gas-phase dissociative electron attachment e⁻ + Ir(acac) → Ir + acac⁻, acac: acetylacetonato by PBE0-D3(BJ)//ωB97X-D3(BJ) (remark: not checked against measurements; includes a large, rough spin-orbit shift) → thermochemical threshold energy at 0 K 0.46 eV
AlBr₃⁺ + CO + 2e⁻ channel in electron ionization of gas-phase AlBr₃(CO) by r²SCAN-D4//ωB97X-D3(BJ) (remark: not checked against measurements) → thermochemical threshold energy at 0 K 10.79 eV
gas-phase reaction e + ClO → Cl⁺ + O + 2e by PBE0-D3(BJ)//ωB97X-D3(BJ) (remark: not checked against measurements) → thermochemical threshold energy at 0 K 15.79 eV
the gas-phase dissociative ionization e⁻ + CH → C⁺ + H + 2 e⁻ by CCSD(T)//ωB97X-D3(BJ) (remark: not checked against measurements) → thermochemical threshold energy at 0 K 14.62 eV
loss of a neutral Ru atom on electron ionization of gaseous Ru(NH₃) to leave NH₃⁺ and 2 free electrons by PBE0-D3(BJ)//ωB97X-D3(BJ) (remark: not checked against measurements; a ground state's spin is unsure; an atom's spin-orbit lowering may be too small) → thermochemical threshold energy at 0 K 10.42 eV
gas-phase electron-impact dissociative ionization HfBr + e⁻ → Hf⁺ + Br + 2e⁻ by CCSD(T)//ωB97X-D3(BJ) (remark: not checked against measurements; includes a large, rough spin-orbit shift; an atom's spin-orbit lowering may be too small) → thermochemical threshold energy at 0 K 10.81 eV
the gas-phase dissociative electron attachment e⁻ + MoCl2(CO)2 → MoCl(CO)2 + Cl⁻ by ωB97M-V//ωB97X-D3(BJ) (remark: not checked against measurements; a ground state's spin is unsure) → thermochemical threshold energy at 0 K 0.40 eV
gas-phase dissociative ionization e⁻ + AlMe3(py) → AlMe3 + pyridine⁺ + 2 e⁻, py: pyridine by r²SCAN-D4//ωB97X-D3(BJ) (remark: not checked against measurements) → thermochemical threshold energy at 0 K 9.95 eV
gas-phase ion-pair formation e⁻ + HfCp(NH2)3 → HfCp(NH2)2⁺ + NH2⁻ + e⁻ by ωB97M-V//ωB97X-D3(BJ) (remark: not checked against measurements) → thermochemical threshold energy at 0 K 9.22 eV
TaCl₄⁺ + SiH₃ + 2e⁻ channel in electron ionization of gas-phase Ta(SiH₃)Cl₄ by ωB97M-V//ωB97X-D3(BJ) (remark: not checked against measurements) → thermochemical threshold energy at 0 K 9.11 eV
the gas-phase dissociative electron attachment e⁻ + Ag(NH3) → Ag⁻ + NH3 by ωB97M-V//ωB97X-D3(BJ) (remark: not checked against measurements) → thermochemical threshold energy at 0 K -0.85 eV
O⁻ production by DEA to gas-phase HfOCl₂ with HfCl₂ as the neutral fragment by ωB97M-V//ωB97X-D3(BJ) (remark: not checked against measurements) → thermochemical threshold energy at 0 K 5.61 eV
gas-phase dissociative electron attachment e⁻ + AlMe2(NH2) → AlMe(NH2)⁻ + CH3 by PBE0-D3(BJ)//ωB97X-D3(BJ) (remark: not checked against measurements) → thermochemical threshold energy at 0 K 2.60 eV
dissociative electron capture by gaseous SiCl₂(NH₃) to form the SiCl₂⁻ anion and neutral NH₃ by B2GP-PLYP-D3(BJ)//ωB97X-D3(BJ) (remark: not checked against measurements) → thermochemical threshold energy at 0 K -0.31 eV
ion-pair production in the gas phase (e + RhCl(CO)₂ → CO⁺ + RhCl(CO)⁻ + e) by B2GP-PLYP-D3(BJ)//ωB97X-D3(BJ) (remark: not checked against measurements) → thermochemical threshold energy at 0 K 13.06 eV
F⁻ production by DEA to gas-phase GeFI with GeI as the neutral fragment by B2GP-PLYP-D3(BJ)//ωB97X-D3(BJ) (remark: not checked against measurements) → thermochemical threshold energy at 0 K 1.89 eV
the gas-phase dissociative ionization e⁻ + Ta(NEt)H3 → TaH3 + NEt⁺ (rearranged) + 2 e⁻ by ωB97M-V//ωB97X-D3(BJ) (remark: not checked against measurements; unsure, as CCSD(T) disagrees) → thermochemical threshold energy at 0 K 13.32 eV
the gas-phase dissociative ionization e⁻ + InMe2(CH2SiMe3) → InMe(CH2SiMe3)⁺ + CH3 + 2 e⁻ by ωB97M-V//ωB97X-D3(BJ) (remark: not checked against measurements) → thermochemical threshold energy at 0 K 8.34 eV
gas-phase dissociative electron attachment e⁻ + GaMe(NH2)2 → GaMe(NH2)⁻ + NH2 by CCSD(T)//ωB97X-D3(BJ) (remark: not checked against measurements) → thermochemical threshold energy at 0 K 2.73 eV
the gas-phase dissociative electron attachment e⁻ + NbH5 → NbH4⁻ + H by r²SCAN-D4//ωB97X-D3(BJ) (remark: not checked against measurements) → thermochemical threshold energy at 0 K 0.60 eV
gas-phase ion-pair formation e⁻ + SiF(NHMe) → SiF⁻ + NHMe⁺ (rearranged) + e⁻ by B2GP-PLYP-D3(BJ)//ωB97X-D3(BJ) (remark: not checked against measurements) → thermochemical threshold energy at 0 K 9.56 eV
H⁻ production by DEA to gas-phase SiHI with SiI as the neutral fragment by r²SCAN-D4//ωB97X-D3(BJ) (remark: not checked against measurements) → thermochemical threshold energy at 0 K 2.23 eV
gas-phase ion-pair formation e⁻ + iBu → Me2C=CH2⁺ + H⁻ + e⁻, parent molecule: isobutyl radical by CCSD(T)//ωB97X-D3(BJ) (remark: not checked against measurements) → thermochemical threshold energy at 0 K 9.73 eV
gas-phase DEA reaction SeI₂ + e⁻ → SeI⁻ + I by PBE0-D3(BJ)//ωB97X-D3(BJ) (remark: not checked against measurements) → thermochemical threshold energy at 0 K -0.80 eV
gas-phase dissociative ionization e⁻ + Ga(tBu)2 → Ga(tBu) + tBu⁺ + 2 e⁻ by r²SCAN-D4//ωB97X-D3(BJ) (remark: not checked against measurements) → thermochemical threshold energy at 0 K 7.74 eV
fragmentation of a free TaI molecule into the Ta⁻ anion and atomic iodine upon electron capture by B2GP-PLYP-D3(BJ)//ωB97X-D3(BJ) (remark: not checked against measurements; includes a large, rough spin-orbit shift; a ground state's spin is unsure; an atom's spin-orbit lowering may be too small) → thermochemical threshold energy at 0 K 2.70 eV
ion-pair production in the gas phase (e + Mo(SiH₃)F₅ → SiH₃⁺ + MoF₅⁻ + e) by B2GP-PLYP-D3(BJ)//ωB97X-D3(BJ) (remark: not checked against measurements) → thermochemical threshold energy at 0 K 5.78 eV
gas-phase dissociative ionization e⁻ + Rh(allyl)(CO) → Rh(allyl)⁺ + CO + 2 e⁻ by PBE0-D3(BJ)//ωB97X-D3(BJ) (remark: not checked against measurements) → thermochemical threshold energy at 0 K 8.98 eV
the gas-phase dissociative ionization e⁻ + MoO2(OiPr) → MoO2 + OiPr⁺ (rearranged) + 2 e⁻ by B2GP-PLYP-D3(BJ)//ωB97X-D3(BJ) (remark: not checked against measurements) → thermochemical threshold energy at 0 K 10.30 eV
gas-phase ion-pair formation e⁻ + AlF3(SMe2) → AlF3⁻ + Me2S⁺ + e⁻ by PBE0-D3(BJ)//ωB97X-D3(BJ) (remark: not checked against measurements) → thermochemical threshold energy at 0 K 8.72 eV
gas-phase dissociative ionization e⁻ + Zr(NEt2)4 → Zr(NEt2)3 + NEt2⁺ (rearranged) + 2 e⁻ by B2GP-PLYP-D3(BJ)//ωB97X-D3(BJ) (remark: not checked against measurements) → thermochemical threshold energy at 0 K 8.99 eV
gas-phase ion-pair formation e⁻ + Hf(NMe2)2(OH)2 → Hf(NMe2)(OH)2⁺ + NMe2⁻ + e⁻ by r²SCAN-D4//ωB97X-D3(BJ) (remark: not checked against measurements) → thermochemical threshold energy at 0 K 9.31 eV